Simulation summary

Within ωB97M-V/SMD//B3LYP-D4, Ge–O scission of Ge(OH)F₂–OSiH₃ (cluster model of SiGe oxide) by H₂O₂ in aqueous solution, O–O bond conserved (with 3 extra explicit water molecules and 1 M etchant, via an associative route) (remark: this method missed its lab check; another of the molecules may react from a side branch more easily) is found to have an in vacuo electronic energy contribution to the free energy of activation at 25 °C of 94.8 kJ/mol, a continuum solvation contribution to ΔG‡ at 25 °C of -59.4 kJ/mol, a ΔZPE term of the free-energy barrier ΔG‡ at 25 °C of -5.2 kJ/mol, a thermal enthalpy contribution to ΔG‡ at 25 °C of -1.8 kJ/mol and an entropic component of the activation free energy (−TΔS, 25 °C) of 5.2 kJ/mol.
Within HSE06 on r2SCAN geometries, Cl-doped CdTe (F-43m, 4.5×10²⁰ cm⁻³, 3.12% of Te sites substituted) (ordered neutral dopants, r2SCAN+rVV10 lattice parameters of the pristine host, spin-orbit coupling neglected) (remark: not checked against measurements; the sampled k-points may miss some valleys) is found to have a height of the Fermi level above the conduction band bottom in the undoped crystal with the same free-electron density and a uniform neutralising background of 1.051 eV.
A ruthenium interstitial (Ruᵢ) in ordered Mg₀.₇₅Cd₀.₂₅Te in P4̄3m, cubic (ordered alloy) was studied in r2SCAN+rVV10, where its nearest-neighbour Ru–Te distance, charge state +2 equals 2.94 Å, its nearest-neighbour Ru–Te distance, charge state +1 equals 2.82 Å, its nearest-neighbour Ru–Mg distance, charge state 0 equals 2.76 Å and its nearest-neighbour Ru–Te distance, charge state -1 equals 2.70 Å.
aniline adsorbed on bare Cu(110) (coverage 0.93 per nm², intact) was studied in r2SCAN+rVV10 (remark: this method missed its lab check), where its adsorption energy, negative when adsorption is favourable equals -1.69 eV.
the Si-O bond-breaking step in wet etching of borosilicate glass (cluster model Si(OH)₃-OB(OH)₃⁻) by aqueous H₂F₃⁻ (with 3 extra explicit water molecules and 1 M etchant, via an associative route) was studied in r2SCAN-D4/SMD//B3LYP-D4 (remark: this method missed its lab check; continuum solvation is poor at so high a charge), where its ΔG(separated reactants → product complex) at 25 °C equals -28.3 kJ/mol.
Ca on Al's site next to interstitial H in α-Al2O3 in R-3c (in its lowest form at each charge) was studied in DD-r2SCAN (remark: not checked against measurements), where its relaxation volume in charge state 0 equals 14.6 Å^3, its rate of change of formation energy with (001) in-plane biaxial tensile strain at charge 0 equals -434 meV/%, its lowest slope of formation energy vs. tensile strain among defect orientations, uniaxial stress along [100], charge 0 equals -166 meV/% and its dE_f/dε for uniaxial stress ∥ [100] (ε > 0 in tension, q = 0, max. over orientations) equals -131 meV/%.
Within PBEsol on HSE06 geometries, the scandium-hydrogen pair (Sc_{Hf}–Hᵢ) in ordered Hf₀.₅Zr₀.₅O₂ in Pc, monoclinic (polar orthorhombic phase, Hf and Zr in alternate (001) planes, charge -1, spin 1/2, about C1 symmetry, nucleus: Zr with 7 O at 2.06 to 2.30 Å, with the most spin) (remark: not checked against measurements; this charge is never the stable one) is found to have a ⁹¹Zr nuclear quadrupole coupling constant (NQCC) of 25.6 MHz.
polar o-HfO₂ co-doped on the cation sublattice with Al (3.12%) and P (3.12%) (fully relaxed at zero stress, one Hf₃₀AlPO₆₄ special quasirandom structure, uniform switching path that exchanges the polar and spacer layers) was studied in LDA (remark: not checked against measurements; a more distorted form of the stress-free polar phase is lower), where its reaction energy of polarization switching, E_final − E_initial, without dopant rearrangement equals -12.1 meV per formula unit and its Psp (half the switching charge along c) equals 48.4 μC/cm2.
the nitrogen-vacancy–chlorine complex near the interface of Al₂O₃-capped Al₀.₂₅Ga₀.₇₅N(0001) (1.5 Å deep in Al₀.₂₅Ga₀.₇₅N, interface 1, Ga-face (0001) Al₀.₂₅Ga₀.₇₅N/Al₂O₃) was studied in HISS (remark: one site in one model; the defect moves or rebonds away from this site; not checked against measurements), where its ΔE_rxn for passivation at EF = (EC + EV)/2 of Al₀.₂₅Ga₀.₇₅N (molecular Cl₂ reservoir, negative = exothermic) equals -0.94 eV and its energy of passivation by HCl with release of 1/2 H₂ (exothermic if negative), Fermi level at mid-gap of Al₀.₂₅Ga₀.₇₅N equals 0.08 eV.
Within optB88-vdW//rev-vdW-DF2, the reaction MoCp2Cl2* + H* → MoCpCl2* + CpH* on Mo(110) (remark: this method puts whole depositions too far uphill) is found to have a reaction energy with each species adsorbed separately of -2.25 eV.
An O atom (bonded to 3 In and 1 Zn; 2.98 Å from the defect) at an O vacancy with one H 2.9 Å away (charge -1; as H on metal; the missing O was bonded to 3 In; the metals nearest to the vacant site are In at 1.9 Å, In at 1.9 Å, In at 2.0 Å, Zn at 2.9 Å and Ga at 3.5 Å) in amorphous InGaZnO4 (cooled at 3 K/ps) was studied in LAK on r2SCAN geometries (remark: such values missed their lab check; a learned potential made the glass; metals trap two of the electrons, and in HSE06 such forms are almost never as stable as charge +1; includes a lasting rearrangement of the glass), where its ¹⁷O quadrupolar coupling constant C_Q equals -3.18 MHz.
Within HISS, a selenium atom occupying an oxygen lattice site (SeO) in bixbyite indium(III) oxide (M_tot = 0 μ_B at q = +6, M_tot = 1 μ_B at q = +5) (remark: it has rearranged away from the named sites; one charge is never the lowest (negative U); an unsure charge correction; one vibration describes it poorly; the host also self-traps holes; from an extrapolated curve; such barriers missed their lab check, and real ones can be far lower) is found to have a Marcus barrier for hole capture in charge state +5 of 0.10 eV.
Within rev-vdW-DF2, Al(N(CH3)2)(Me-amd) adsorbed on Al-terminated Ni2Al3(10-11) (Me-amd: N,N'-dimethylacetamidinate) is found to have a ΔΦ (after minus before adsorption) at one adsorbate per 1.93 nm² of -0.24 eV and a highest harmonic wavenumber of the adsorbate of 3002 cm-1.
Within PBEsol ΔSCF on HSE06 geometries, a Ge atom (bonded to 3 Si at 2.40 to 2.48 Å; 2.0 Å from the defect's centre; 7.4 Å into the Si0.75Ge0.25 from the Si0.75Ge0.25/SiO2 interface at the channel's lower face) at a Si vacancy (charge -1; spin moment 1 μB; 7.3 Å into the Si0.75Ge0.25 from the Si0.75Ge0.25/SiO2 interface at the channel's upper face) in a stack of HfO₂/SiO₂ bilayer on (001)-oriented Si₀.₇₅Ge₀.₂₅ epitaxially strained to the Si lattice (remark: atoms' shifts narrowly missed their lab check; one small model of the interface; the alloy is an ordered stand-in; the mean of any spin-split line) is found to have a ΔBE (Ge 2p, same atom, with defect minus without) of -0.82 eV.
Within HSE06 ΔSCF on r2SCAN+rVV10 geometries, a Cl atom (in Cl3H2NW; bonded to W; one of 3 alike) of the adsorbed product of the step O-WCl4* + NH3 → O-WCl3(NH2)* + HCl (earlier: WCl5 binds at O-H and loses Cl as HCl) on α-cristobalite SiO₂(101) surface with 4.9 single silanol groups per nm² (at a coverage of 0.61/nm²) (remark: its lab check passed, but had no case like this; the product may have lower forms) is found to have a BE(Cl 2p3/2) relative to E_vac of the surface prior to adsorption (single-line experimental calibration) of 204.41 eV.
Within r2SCAN+rVV10//rev-vdW-DF2, the reaction Ru(CH2CHCH2)2(cod)* → Ru(CH2CHCH2)(CH2CCH2)(cod)* + H* on Ru(0001) precovered with 7.5 CO per nm² (1.59 nm² cell, cod: 1,5-cyclooctadiene) (remark: the same calculation in rev-vdW-DF2 missed its lab check on clean surfaces' barriers; any barrier to entering the layer is left out) is found to have an Ea,app (from the gas-phase reactant) of -1.51 eV.